DFT results

[ωB97M-V//ωB97X-D3(BJ)] gas-phase dissociation dmbd⁺ → CH3C(CH2)CCH2⁺ + CH3, parent molecule: 2,3-dimethyl-1,3-butadiene (remark: not checked against measurements): E_diss at 0 K = 2.66 eV
[r²SCAN (VASP)] hexagonal SiC in No. 186, substitutional P on the C site at the (6,2) double Shockley stacking fault on the (0001) plane, 4H polytype, Zhdanov numbers counted towards the Si face, charge +1: Bader charge of P at the site nearest the fault plane = -2.0 e, minimum P–Si separation for the site nearest the fault plane = 2.139 Å, off-site shift Δr(P) at the site closest to the fault = 0.01 Å, Bader charge of P far from the fault = -2.1 e, shortest nearest-neighbour distance d(P–Si) at a site remote from the fault = 2.143 Å, off-center displacement of P far from the fault = 0.03 Å
[r²SCAN+rVV10] α-cristobalite SiO2(101) with 4.9 single silanols per nm², reaction O-SiMe2(NMe2)* + H2O2 → O-SiMe(NMe2)(OMe)* + H2O (oxidant's insertion; following O-H* + SiMe2(NMe2)2 → O-SiMe2(NMe2)* + HNMe2; the grafted Si is bonded to one O of the surface), 1.63 nm² cell (remark: a structure isn't fully relaxed): qB(reacting Si, TS) = 3.10 e, qB(reacting C, TS) = -0.34 e, qB(reacting H, TS) = 0.62 e
[transition-state theory on optB88-vdW//r²SCAN+rVV10] a-HfO2 with an OH site density of 6.7 sites/nm², reaction WCl5 → WCl4* + Cl*, 1.19 nm² cell, gas at 10 Pa (remark: r2SCAN+rVV10 missed its lab check on sticking probabilities; a higher saddle may lie on the way; includes a rearrangement of the surface; one patch of a glass that a learned potential made; other bonds change too): Arrhenius activation energy referenced to the adsorbed state at 250 °C = 0.37 eV, log10 of the rate constant from the adsorbed state in s⁻¹ at 250 °C = 8.3, log10 of the site-normalised forward rate (s⁻¹) at 250 °C, reverse step neglected = 4.1
[PBEsol (partly with r²SCAN force constants) + T-matrix and Boltzmann transport] AlSb, Cu atom occupying an Al lattice site (CuAl), charge -2, no free-carrier scattering, 1e20 defects/cm³ (remark: the same calculation in r2SCAN missed its lab check on dopants that give free carriers): average defect scattering rate of 0.5 THz phonons from mass contrast alone = 0.0079 ns⁻¹, average defect scattering rate of 1 THz phonons from mass contrast alone = 0.20 ns⁻¹, average defect scattering rate of 1.5 THz phonons from mass contrast alone = 3.9 ns⁻¹, average defect scattering rate of 2 THz phonons from mass contrast alone = 6.7 ns⁻¹, average defect scattering rate of 3 THz phonons from mass contrast alone = 1.7 ns⁻¹
[DFT-PBEsol] Mo adatom on Si-terminated A15 Mo3Si(210), ideal cut, lowest-energy termination (remark: not checked against measurements; this ideal face wouldn't be stable in equilibrium): effective energy of formation at 300 °C with respect to the bulk stoichiometric crystal = 0.51 eV
[r²SCAN+rVV10] anatase TiO2 with 5 Sn for Ti in 8 formula units, one quasi-random cell, stress-free, space group P2 (remark: not checked against measurements): mean Ti–X distance (X = bonded atom) = 1.962 Å, shortest Ti bond length = 1.914 Å, effective number of nearest neighbors around Ti = 5.9, largest Ti displacement magnitude u_max from ideal positions = 0.07 Å, mean Sn–X distance (X = bonded atom) = 2.050 Å, shortest Sn bond length = 2.007 Å
[r²SCAN+rVV10] amorphous Si3N4 with 4.3 NH2 and 4.3 NH per nm², tricarbonyl(trimethylenemethane)ruthenium adsorbed on a full inhibitor layer of benzenethiol (bound by PhSH + NH2* → C6H5S* + NH3; 3.4 per nm²), 1.16 nm² cell (remark: not checked against measurements; one patch of a glass that a learned potential made; the slab has a lower form): adsorption energy for molecular (undissociated) adsorption, negative if favourable = -0.50 eV
[PBEsol (partly with r²SCAN force constants) + T-matrix and Boltzmann transport] rhombohedral ZnInGaO4 in No. 160, S atom occupying an O lattice site (SO), ordered model, (1 Ga + 3 Zn)-coordinated O site, neutral, 1e20 defects/cm³, averaged over directions (remark: the same calculation in r2SCAN missed its lab check; the real, disordered material conducts heat much less well; probably a little high, from the phonon mesh): drop in κ_lat at T = 300 K = 12 %, extra thermal resistivity at T = 300 K = 6.1 m K/kW
[DFT (r2SCAN)] Ge in No. 227, ordered alloy with silicon at a site fraction x = 1/8 on the germanium sublattice, neutral Ge7Si cell of symmetry P-43m, in tension along [111], other stresses relaxed: lateral strain ε_lat parallel to [1-10] at 15% axial extension = -1.2 %, lateral strain ε_lat parallel to [1-10] at 17.5% axial extension = -1.3 %, lateral strain ε_lat parallel to [1-10] at 20% axial extension = -1.5 %, lateral strain ε_lat parallel to [1-10] at 22.5% axial extension = -1.4 %
[rev-vdW-DF2 with HSE06 band edges] orthorhombic HfZrO4 in No. 65, N atom occupying an O lattice site (NO), on the 4g site with 1 Hf + 2 Zr neighbours at a mean 2.10 Å, with the pure elements as reservoirs (remark: not checked against measurements): ΔHf (EF = E_VBM + Eg/2) = 4.50 eV, most stable charge state with the Fermi level at midgap = -1 e
[harmonic transition-state theory on r²SCAN+rVV10//rev-vdW-DF2] *ZnCl2 → *ZnCl + *Cl on Rh(111) predosed with zinc to 11.9 atoms nm⁻², 1.01 nm² cell (remark: the same calculation in rev-vdW-DF2 missed its lab check on clean surfaces' barriers; the surface itself rearranges; the layer rearranges into a higher form than its reference, and a lower one may exist; the slab's lower magnetic state isn't used): log10 of the reverse rate coefficient in s⁻¹ per surface site at 300 °C, for unit coverages of the reacting species = 13.1